Computed values

1. monoclinic Pd2Sb [Cc, #9], Ge(Sb) center (9-fold site), 1 of 12 replaced: DFT (r2SCAN) mean density of states in a window of roughly ±0.4 eV centred on EF 0.307 states/eV per atom
2. orthorhombic In3Al2P2As3 [Imm2, #44]: DFT (LDA) calculated minimum vertical band gap 0.511 eV
3. Sn2HgBi2 [P-1], (100) surface, 4.4 Å film: PET-OMAD-S (machine-learned potential) E_surf 0.3 J/m^2
4. orthorhombic B5P2AsSb2 [Imm2, #44]: DFT (r2SCAN) CBM effective mass 0.38 m_0
5. L12 TaIr3(3 1 1) surface, slab thickness = 3.5 Å: DFT (LDA) (remark: doubtful: it includes the strain energy of another functional's geometry) E_surf 4.2 J/m^2
6. monoclinic Mg2Zn2Se3Te [Cm, #8], V(Mg)⁰ center (site 1 of 2), 32-atom cell, chemical potentials of the pure elements: AM05 (remark: doubtful: it includes the strain energy of another functional's geometry) formation energy E_f 4.3 eV
7. tetragonal Y2MnNi4P3 [P-4m2, #115], Fe(Mn) center, 1 of 4 replaced: r2SCAN+rVV10 energy of substitution 0.2 eV
8. orthorhombic Sr2AgZn(0 1 0) surface [Amm2, #38], slab thickness = 9.1 Å: MS0 mean density of states in a window of roughly ±0.2 eV centred on EF 0.697 states/eV per atom
9. orthorhombic CuBiO2 [Immm, #71], H(O) center, 1 of 16 replaced: hybrid DFT (HSE06) calculated max. energy gap near EF 1.495 eV, calculated energy separation between the highest filled and lowest empty states 0.000 eV
10. tetragonal K2CdSnS4(0 0 1) surface [I-42m, #121], slab thickness = 16.8 Å: DFT (r2SCAN) E_surf 0.9 J/m^2
11. orthorhombic CaZnAl(1 0 0) surface [Imm2, #44], slab thickness = 4.5 Å: DFT (PBEsol) E_surf 1.0 J/m^2
12. TaMoS4 [P-6m2], neutral Mo vacancy, 24-atom cell, from the pure elements: SCAN (remark: doubtful: it includes the strain energy of another functional's geometry) formation energy E_f 6.9 eV